| Formula | Symmetry | Method | Remark | Result |
|---|---|---|---|---|
| C12H21NO2 | Cc | r²SCAN+rVV10 shifted to the HSE06 gap | - | refractive index at 589 nm for light polarized at 28° to a 1.59; RI at 589 nm (40° from the c axis) 1.62; index of refraction along b at a wavelength of 589 nm 1.66 |
| AgKCsSb | P2_1/m | r²SCAN+rVV10 shifted to the HSE06 gap | - | RI (long-wavelength limit) 2.62; ion-clamped dielectric constant 6.85; index of refraction at 589 nm 3.49; long-wavelength birefringence 0.371; birefringence value (Δn) at λ = 589 nm 1.416; optical absorption edge at 1 μm⁻¹ (direct transitions only) 2.04 eV |
| NiMoHf2 | P4/mmm | DFT (r2SCAN) | - | interband imaginary permittivity ε″ at 3 eV 16; interband imaginary permittivity ε″ at 5 eV 15 |
| Cd2Na2PoO6 | C2/m | r²SCAN shifted to the HSE06 gap | - | calculated absorption threshold measured from the band-gap energy 0.73 eV; optical absorption edge at 10 μm⁻¹ (direct transitions only) 3.62 eV; α_direct at λ = 589 nm 0.00 per μm; theoretical maximum power conversion efficiency of a 0.5 μm thick solar cell from direct absorption 6.0 % |
| Sc2Y2Si2N | I4/mmm | DFT (r2SCAN) | - | Fermi-level density of states 0.62 per eV per atom |
| MoInMg2O6 | P1 | r²SCAN+U | - | net magnetization 0.10 T |
| RuNbGe | Ima2 | DFT (r2SCAN) | - | Nb 4d PDOS at EF (states/eV/Nb atom) 0.92; Ru 4d PDOS at EF (states/eV/Ru atom) 0.70; Ge 4s PDOS at EF (states/eV/Ge atom) 0.013; Ge 4p PDOS at EF (states/eV/Ge atom) 0.11 |
| Na2Er2O7B2 | P2_1/c | hybrid DFT (HSE06) | 4f levels left out | calculated electronic band gap 6.15 eV |
| copper(III) fluoride | R-3c | DFT (r2SCAN) | - | hole effective mass in the ab plane 9.1 m0; hole eff. mass (c direction) 13 m0 |
| GaNbMn2 | Fm-3m | DFT (r2SCAN) | - | incompressibility 114 GPa |
| C15 Ir2Lu | - | DFT (r2SCAN) | - | 400–700 nm absorption cross section per volume of a sphere in water in the small-particle limit 11 μm²/μm³; 700–1350 nm absorption cross section per volume of a sphere in water in the small-particle limit 3.3 μm²/μm³ |
| In2NpCl6 | P42/mnm | r²SCAN+U | - | magnetization M 0.00 Bohr magnetons per atom |
| Ga6Pt4Sr | P-6m2 | DFT (r2SCAN) | - | per-atom electron population of the occupied Pt(5d) states 9.0; normalized first moment of the occupied Pt 5d projected density of states about EF -3.80 eV; per-atom electron population of the occupied Ga(4s) states 1.2; normalized first moment of the occupied Ga 4s projected density of states about EF -6.68 eV; per-atom electron population of the occupied Ga(4p) states 2.1; normalized first moment of the occupied Ga 4p projected density of states about EF -4.01 eV |
| WGd3B7 | Cmcm | DFT (r2SCAN) | - | magnetization M 0.00 Bohr magnetons per atom |
| TcPdBr6 | C2/m | r²SCAN+rVV10 | - | magnetization M 0.00 Bohr magnetons per atom |
| Ti2IrN | R-3m | DFT (r2SCAN) | - | unscreened free-carrier plasma energy ħω_p 5.30 eV; lowest principal unscreened plasma frequency 3.15 eV; ħω of the lowest plasmon 11.96 eV; −Re(ε)/Im(ε) at a wavelength of 633 nm 0.16; solar-weighted absorptance of an optically thick sample 38 %; visible light transmission (VLT) through a 10 nm film 20 % |